amorphous SiO2 with 4.1 OH per nm², band of the skeletal bend at CH bonded to two C and Ru (mixed with the bend of CH bonded to two C and Ru; skeletal bend at Ru bonded to five C and two O; one mode per cell) at the reacting site before the step O-H* + O-Ru(C5H5)* → (O)2Ru* + CpH (earlier: RuCp2 binds at O-H and loses Cp as CpH), 1.5 nm² cell by GGA-PBEsol (remark: not checked against measurements; one small patch, and a learned potential made the glass; rough, from few k-points) => in-plane infrared intensity I<sub>x</sub> + I<sub>y</sub> per cell 3.0 km/mol
(0001)-oriented α-Al<sub>2</sub>O<sub>3</sub> with its surface hydroxylated to 15.3 bridging OH per nm², C atom (in C4H10AlO; bonded to 3 H and C; one of 2 alike) of the adsorbed product of the step O-AlEt2* + H2O2 → O-AlEt(OEt)* + H2O (earlier: AlEt3 monomer binds at O-H and loses Et as C2H6), areal coverage of 0.73 per square nanometer by PBEsol ΔSCF on r2SCAN+rVV10 geometries (remark: not checked against measurements; the product may have lower forms) => C 1s XPS chemical shift vs. C bonded to 3 H and one C in gaseous triethylaluminium -1.54 eV
rutile GeO<sub>2</sub>:Si (P42/mnm) with Si_Ge on 2.08% of Ge sites, 7.5×10²⁰ cm⁻³, neutral dopants in a periodic supercell, undoped r2SCAN lattice parameters, without SOC by r²SCAN (remark: not checked against measurements) => number of mobile carriers per dopant in the bands of the host 0.00
amorphous oxide of Ga and Zn in the atomic ratio 2:1, O atom (bonded to 1 Ga and 2 Zn; 3.45 Å from the defect) at an O vacancy (charge +2; the missing O was bonded to 2 Ga and 1 Zn; nearest metals Zn at 2.6 Å, Zn at 3.0 Å, Ga at 3.1 Å, Ga at 3.2 Å and Ga at 3.6 Å) by r²SCAN (remark: such values missed their lab check; a learned potential made the glass) => ¹⁷O C_Q 4.92 MHz, η<sub>Q</sub> 0.63
tetragonal SrTiO<sub>3</sub>(001) with TiO<sub>2</sub> termination, initially bare, after uptake of 5.0 HBr/nm², 1.21 nm^2 surface supercell by rev-vdW-DF2//r2SCAN+rVV10 (remark: a rebuilt layer, which a real surface needn't reach) => vacuum level offset between the modified and unmodified surfaces (modified minus unmodified), referenced to the bulk-like region of the slab 1.11 eV
OH on I/Mo(321) at an I precoverage of 5.4 atoms/nm², cell cross-section 1.11 nm^2 by rev-vdW-DF2 (remark: this method missed its lab check on clean surfaces) => E<sub>form</sub> using H<sub>2</sub>O gas and H<sub>2</sub> gas as references -1.11 eV, coverage-induced change in adsorption energy from the clean surface (positive if weaker) 0.70 eV
interstitial oxygen near the Si<sub>4</sub>O<sub>5</sub>N<sub>2</sub>/Si(001) heterointerface, 5.4 Å into the Si from interface 1, bonded to 2 Si at charge 0 by TASK (remark: one site in one model; shallow levels aren't counted) => single stable charge state over the full range of E<sub>F</sub> in the Si gap 0.00 e
CHCCHCHO on Rh(100) by rev-vdW-DF2 (remark: this method missed its lab check) => E<sub>form</sub> (ref. CH<sub>4</sub>(g), H<sub>2</sub>O(g), H<sub>2</sub>(g)) 3.47 eV
oxygen interstitial (O_i) in a-In-Ga-Zn-O with In:Ga:Zn = 4:1:1, where, in charge state 0, a peroxide bond joins an O with 2.15 and 2.37 Å bonds to In and an O with 2.15, 2.28 and 2.38 Å bonds to In by HSE06 (relaxed in HSE06) (remark: a learned potential made the glass; not checked against measurements, and a related check on crystals missed; one site in one model; includes a lasting rearrangement of the glass) => effective electron–electron correlation energy U -0.52 eV
3C-SiC in F-43m, Mg on Si's site, 3C polytype, charge +1, spin 3/2, about Td symmetry by DD-PBE0 on HSE06 geometries (remark: such values missed their lab check; not corrected for spin contamination; values under 150 MHz may be the supercell's) => spin-spin contribution to the zero-field splitting D 0.00 MHz, magnitude of the zero-field splitting parameter E (spin-spin contribution only) 0.00 MHz
Ta in Im-3m, #229, copper atoms randomly occupying tantalum lattice sites, c = 6.0/100 per lattice site by GGA-PBEsol => N(E<sub>F</sub>) 1.1 states/(eV atom)
an extra Rh atom in amorphous SiO2 of low density, charge -1, Fermi level at mid-gap, mean over cells' lowest sites by HSE06 on r2SCAN geometries (remark: not checked against measurements; the glass is a bond-switching model) => E<sub>sol</sub> vs. isolated Rh atom 0.96 eV
otherwise H-terminated Ge(001)-(2×1), reaction Cl* + H* → HCl(g) (recombinative desorption) at facing atoms of two dimer rows (Ge-Cl and Sn-H), periodic surface cell, 2.56 nm² by r2SCAN+rVV10 => E<sub>ZPE</sub>(TS) − E<sub>ZPE</sub>(initial state) -0.04 eV, ΔZPE of reaction (to separated products) -0.03 eV
polar orthorhombic ZrO<sub>2</sub> (space group 29) with cation-site Gd at 12.5% and compensating O vacancies on 3.12% of the O sublattice, Zr<sub>28</sub>Gd<sub>4</sub>O<sub>62</sub> SQS (one configuration), (001) film strained biaxially by +2%, collective polarization reversal with role reversal of polar and spacer layers by GGA-PBEsol (remark: the same calculation in r2SCAN+rVV10 missed its lab check; a more distorted form of the stress-free polar phase is lower; real films switch at far lower fields) => intrinsic switching field from the maximum slope of the energy path, forward 5.7 MV/cm, theoretical intrinsic coercivity from the steepest slope of the polarization-reversal path, backward 2.6 MV/cm
β-Si<sub>3</sub>N<sub>4</sub>(0001) (NH<sub>2</sub>: 6.0 nm⁻², NH: 6.0 nm⁻²), band of the rock of CH3 bonded to N (mixed with the antisymmetric N-C stretch of CH3 bonded to N; the 3rd highest in wavenumber of 3 such; 4 modes per cell) at the reacting site after the step N-H* + HfCp(NMe2)3 → N-Hf(C5H5)(NMe2)2* + HNMe2, supercell cross-section 1.5 nm² by r2SCAN+rVV10 (remark: not checked against measurements; the product may have lower forms) => absolute IR intensity A per cell (E-field perpendicular to the surface) 2.2 km/mol
fluorinated β-Ga<sub>2</sub>O<sub>3</sub>(010) with 11.6×10¹⁴ F/cm², ligand transfer F* + AlCl(CH3)2 → Cl* + AlF(CH3)2, which hands Cl to a top Ga atom (originally bonded to 3 F and 2 O), 1.37 nm^2 surface supercell by r2SCAN+rVV10 (remark: the ligand ends on another atom; the surface is metastable, as it has a lower form) => reaction ZPE change, ΔZPE_rxn (separated products minus separated reactants) 0.00 eV
amorphous oxide of In and Zn in the atomic ratio 1:3, O atom (bonded to 1 In and 3 Zn; 2.88 Å from the defect) at an O vacancy (charge 0; the missing O was bonded to 2 In and 2 Zn; nearest metals Zn at 1.8 Å, In at 2.2 Å, In at 2.2 Å, Zn at 2.4 Å and Zn at 3.1 Å) by HSE06 on r2SCAN geometries (remark: such values missed their lab check; a learned potential made the glass; it may ionize in a larger cell) => ¹⁷O C_Q 1.70 MHz
a single Ir adatom on monolayer h-BN under 1.5% of biaxial tension by transition-state theory on PBEsol (remark: the same calculation in r2SCAN+rVV10 missed its lab check on barriers; functionals disagree on its spin; the prefactor is assumed, and may be tenfold off) => adatom hop rate per path along the easy diffusion direction at 25 °C 3.1e+07 s⁻¹, adatom hop rate per path along the easy diffusion direction at 100 °C 4.5e+08 s⁻¹, adatom hop rate per path along the easy diffusion direction at 250 °C 1e+10 s⁻¹, adatom hop rate per path along the easy diffusion direction at 400 °C 6.3e+10 s⁻¹
dimer-reconstructed Si(100)-(2×1) surface with each dimer atom capped by one F, etch step F(g) → F (on its neighbour Si), with the surface's Si-Si parted (the first reaction of F• near the C-Si back bond of (*Si)CF3; once the site has reacted with 2 F2; C in place of the reacting Si atom), 1.18 nm^2 surface supercell by HSE06-D3(BJ)//r2SCAN+rVV10 with a CCSD(T) cluster correction (remark: not checked against measurements) => ΔE from the separated reactants to the product -3.31 eV
diamond (C), Cd<sub>C</sub> center, charge 0, spin 1, about C3v symmetry, nucleus: C with 4 C at 1.52 to 1.55 Å, 2.29 Å from the atom with the most spin, mean of 6 alike by PBEsol on HSE06 geometries => ¹³C Fermi contact term a 13.5 MHz, anisotropic ¹³C HFC A<sub>aniso</sub> (A∥ = A<sub>iso</sub> + 2A_aniso) 2.21 MHz, spin-up minus spin-down electron count in the atom's Voronoi cell 0.034 electrons
monoclinic HfO<sub>2</sub> in P2<sub>1</sub>/c, #14, Zr<sub>Hf</sub>-Zr<sub>Hf</sub> pair, -1 charge state, S = 1/2, symmetry close to C1 by PBEsol on HSE06 geometries => total spin population on the Hf atoms 0.20 electrons, total spin population on the O atoms 0.34 electrons, total spin population on the Zr atoms 0.46 electrons
amorphous oxide of In and Ga in the atomic ratio 2:1, In atom (neighbours O at 2.08, 2.09, 2.14 and 2.19 Å; H at 1.83 Å; nearest metal In at 3.29 Å; 1.83 Å from the defect) at two interstitial H from a split H2 (charge 0; as one H on metal and a hydroxyl; the metals nearest to either H are In at 1.8 Å, Ga at 2.6 Å, In at 2.7 Å, In at 2.7 Å and In at 2.8 Å) by LAK ΔSCF on r2SCAN geometries (remark: not checked against measurements; a learned potential made the glass) => ΔE<sub>B</sub>(In 3d) with respect to the pristine-film In average -0.14 eV
near-interface In_Hf in an a-HfO<sub>2</sub>/a-In<sub>3</sub>GaZn<sub>2</sub>O<sub>8</sub> stack, z = 5.6 Å into a-HfO<sub>2</sub> (z = 0 at interface 2), bonding neighbors: 6 O by r²SCAN (remark: one site in one model; involves a charge at which the stack's own anions bond to each other; the same calculation in HSE06 missed its lab check) => (+1/-1) charge transition level above the VBM of amorphous In<sub>3</sub>GaZn<sub>2</sub>O<sub>8</sub> 0.41 eV
nitrogen adatom on tungsten (211) by GGA-PBEsol => shortest interatomic distance to W at the equilibrium adsorption site (lowest in energy) 1.95 Å, Δz from the clean surface's topmost atom, at the most stable binding site 0.75 Å, Bader charge at the most stable site -1.29 e, Hirshfeld spin moment (absolute value) of the adsorbed atom at its global-minimum adsorption site 0.00 μ_B
amorphous oxide of Ga and Zn in the atomic ratio 5:1, Ga atom (bonded to 4 O; 2.47 Å from the defect) at an O vacancy holding two H (charge +2; as one H on metal and a hydroxyl; the missing O was bonded to 3 Ga; nearest metals Ga at 1.8 Å, Ga at 1.8 Å, Ga at 2.5 Å, Ga at 3.3 Å and Ga at 3.4 Å) by r²SCAN (remark: not checked against measurements; a learned potential made the glass; without the cell's charged background, about 0.2 eV higher per unit of positive charge; with the core hole its sign may differ) => initial-state contribution to the Ga 1s binding energy shift from the average over Ga atoms in the defect-free film 0.44 eV, change in the atom's initial-state Ga 1s binding energy on introducing the defect 0.19 eV
cubic SrTiO<sub>3</sub> (Pm-3m) with a 3.7% La fraction on the Sr sublattice (6.2×10²⁰ cm⁻³), neutral dopants in a periodic supercell, undoped r2SCAN lattice parameters, without SOC by r²SCAN (remark: not checked against measurements; forms that distort the whole host were lower) => doping-induced shift of the lowest VBM-derived level -0.094 eV, spectral weight of the lowest sublevel of the split valence band edge 8 %, dopant-induced energy shift of the second-lowest-lying state split from the valence-band edge -0.030 eV, spectral weight of the second-lowest sublevel of the split valence band edge 91 %
reactant complex (RC) for the insertion reaction InF<sub>3</sub> + SiF<sub>2</sub> → In(SiF<sub>3</sub>)F<sub>2</sub> in the gas phase, in the singlet electronic state by PBE0-D3(BJ)//ωB97X-D3(BJ) (remark: not checked against measurements) => enthalpy minus the summed enthalpies of the isolated reactants, all at 298 K -110.6 kJ mol⁻¹
AlN (P63mc) with B on 2.78% of the Al sites (1.3×10²¹ cm⁻³), periodic array of neutral dopants, at the undoped r2SCAN lattice, no spin-orbit coupling by TASK on r2SCAN geometries (remark: not checked against measurements) => ΔE<sub>VBM</sub> (doped minus undoped, host cores aligned) 0.077 eV, valence-band-edge spectral weight after doping 98 %, percentage contribution of boron to the valence band maximum (VBM) 0.3 %, host-core-aligned shift of the conduction band minimum (CBM) with doping -0.079 eV, spectral weight retained by the conduction band edge 92 %, B character of the CBM 2.9 %
zinc-blende GaP in F-43m, S on P's site next to a vacancy of Ga, in its lowest form at each charge by r²SCAN (remark: not checked against measurements) => relaxation volume for q = -1, E<sub>F</sub> at the VBM -10.3 Å3, relaxation volume in charge state -1 with the Fermi level at the conduction band minimum -7.2 Å3, min. slope of formation energy vs. (001) biaxial tensile strain across orientational variants of the defect, q = -1, E<sub>F</sub> = VBM 37 meV/%, maximum dE_f/dε over defect orientations for biaxial tensile strain in the (001) plane, q = -1, E<sub>F</sub> at the VBM 78 meV/%, strain sensitivity of the defect formation energy under [110] uniaxial tensile stress, signed minimum over orientations (q = -1, Fermi level at VBM) 10 meV/%, formation energy change per unit tensile strain under [110] uniaxial stress, highest value over orientations, q = -1, E<sub>F</sub> at the valence band maximum 65 meV/%
gaseous Ni(SiCl3)(tmeda)Cl, tmeda: tetramethylethylenediamine by ωB97M-V//ωB97X-D3(BJ) (remark: a ground state's spin is unsure) => lowest-energy spin multiplicity 3
interstitial hydrogen near the HfSiO<sub>4</sub>/Si(001) heterointerface, 3.7 Å from interface 1 into the Si, upper Si(001)–HfSiO<sub>4</sub> interface, q = +1: bonded to 2 Si, q = -1: bonded to 1 Si by TASK (remark: one site in one model; one charge is only metastable; its depth differs with its charge; the same calculation in HSE06 missed its lab check) => (0/-1) charge transition level above the Si VBM -0.20 eV
extra N atom at an interstitial site near the amorphous Al<sub>2</sub>O<sub>3</sub>/amorphous InGaZnO<sub>4</sub> interface, 1.1 Å into the amorphous InGaZnO4 from interface 1, bonded to 1 Ga + 2 O at charge +3, bonded to 1 Al + 1 Ga + 1 O + 1 Zn at charge -1 by HISS (remark: one site in one model; shallow levels aren't counted; a more oxidized form may be more stable) => equilibrium charge state for E<sub>F</sub> = E<sub>VBM</sub> of a-InGaZnO<sub>4</sub> 3 e, defect charge state with the Fermi level at the conduction band edge of amorphous InGaZnO<sub>4</sub> -1 e